First-principles data

Within optB88-vdW, Al$_{6}$GaHf$_{4}$Zn$_{5}$ (space group Cm) (close dopant pair) (remark: doubtful: it includes the strain energy of another functional's geometry) is found to have an energy change ΔE on forming the pair from isolated defects of 0.033 eV.

GaGe$_{10}$Si$_{6}$Sn$_{7}$ (space group P1) (close dopant pair) was studied in HSE06 hybrid DFT (remark: doubtful: it includes the strain energy of another functional's geometry), where its energy change ΔE on forming the pair from isolated defects equals 0.248 eV.

Ca$_{2}$ClGe$_{2}$Hf$_{2}$O$_{9}$ (space group P1) (long dopant–dopant distance) was studied in PET-MAD-S 1.6 (machine-learned potential) (remark: doubtful: the cells may differ in a second way, such as a distortion that only some of them made, so their differences needn't come from the stated change), where its energy change ΔE on forming the pair from isolated defects equals 0.274 eV.

MnMo5Ru2C4N4 (space group Cm) (middle pair) was studied in SCAN+rVV10 (remark: doubtful: it includes the strain energy of another functional's geometry), where its energy change ΔE on forming the pair from isolated defects equals -0.702 eV.